Computed values

Calculations on the ligand transfer F* + CH3COCl → Cl* + CH3COF, which hands Cl to a top Al atom (originally bonded to 3 O and 3 F) on fluorinated α-Al2O3(0001), with 15.3 F per nm² (1.37 nm² cell) with r2SCAN+rVV10 (remark: the saddle covers only part of the step) yield a r(Cl-Al) at the TS, bond formed of 2.22 Å, a r(C-F) at the TS, bond formed of 2.70 Å, a C-Cl separation at the saddle point (bond broken in the reaction) of 2.40 Å, a F–Al distance at the saddle point, shorter of two bonds broken by the reaction of 1.70 Å, a F-Al interatomic distance at the saddle point, longer of two bonds the reaction breaks of 1.92 Å and a lower bound on the imaginary frequency of the transition state of 83 1/cm.